## CsRb₃Au₂Bi₂ in Pm
DFT-r2SCAN results
mean distance from Rb to its 7 nearest neighbours: 3.816 Å